## tetragonal FSbSe$_2$Sr (space group P4/nmm, No. 129)
r2SCAN+rVV10 results
mean Bader effective charge Q$_B$ of Sr: 1.62 e
mean Bader effective charge Q$_B$ of Sb: 1.01 e
mean Bader effective charge Q$_B$ of Se: -0.88 e
mean Bader effective charge Q$_B$ of F: -0.86 e

## AgCuGa2Se4 (space group I-4)
r2SCAN results
computed smallest direct gap: 0.58 eV

## rhombohedral K$_4$La$_3$NpTe$_8$ (space group R$\bar{3}$m, No. 166)
r2SCAN+rVV10 results
V$_{zz}$ at the La nucleus: 1.84 ×10²¹ V/m²
EFG asymmetry parameter η at the La site: 0.23
magnitude of e²qQ/h at the La site: 9.18 MHz
maximum lanthanum nuclear quadrupole resonance (NQR) frequency: 1.96 MHz

## monoclinic C$_{21}$H$_{15}$FO$_2$S (space group P2$_1$, No. 4)
r2SCAN+rVV10 results
effective mass of electrons: 10.00 m_e

## rhombohedral Cu$_2$NiS$_8$Ti$_3$ (space group R$\bar{3}$m, No. 166)
r2SCAN results
ΔH$_f$: -1.14 eV atom⁻¹

## monoclinic B$_2$CaEu$_2$O$_6$ (space group C2/m, No. 12)
r2SCAN results
magnitude of e²qQ/h at the Eu site: 171 MHz
maximum europium nuclear quadrupole resonance (NQR) frequency: 51.2 MHz
V$_{zz}$ at the B nucleus: 2.66 ×10²¹ V/m²
EFG asymmetry parameter η at the B site: 0.11
magnitude of e²qQ/h at the B site: 2.61 MHz
maximum boron nuclear quadrupole resonance (NQR) frequency: 1.31 MHz

## monoclinic Cs$_2$S$_2$SeSi (space group C2/m, No. 12)
r2SCAN+rVV10 results
computed band gap: 3.11 eV

## monoclinic HoSc$_2$Te$_6$Tl$_3$ (space group C2/m, No. 12)
r2SCAN+rVV10 shifted to the HSE06 gap results
index of refraction at 589 nm almost perpendicular to the ab-plane: 3.82
b-axis refractive index at 589 nm: 3.90
index of refraction at 3° to the a-axis for a wavelength of 589 nm: 3.90

## Ba2LaInTe4 (space group P2/m)
r2SCAN+rVV10 results
bulk modulus: 34 GPa

## tetragonal AsLa$_5$Pt$_2$ (space group I4/mcm, No. 140)
r2SCAN results
average atomic basin volume of lanthanum from Bader analysis: 25.1 Å^3
average atomic basin volume of platinum from Bader analysis: 32.1 Å^3
average atomic basin volume of arsenic from Bader analysis: 35.6 Å^3

## orthorhombic Bi$_2$Ca$_2$Zn (space group Cmc2$_1$, No. 36)
r2SCAN+rVV10 results
average atomic basin volume of calcium from Bader analysis: 15.6 Å^3
average atomic basin volume of zinc from Bader analysis: 19.7 Å^3
average atomic basin volume of bismuth from Bader analysis: 47.4 Å^3

## orthorhombic CrCs$_2$S$_4$Zn (space group Fddd, No. 70)
r2SCAN+rVV10 results
E_above_hull: 38 meV per atom
cohesive energy per atom: 3.56 eV atom⁻¹
ρ: 3.61 g/cm³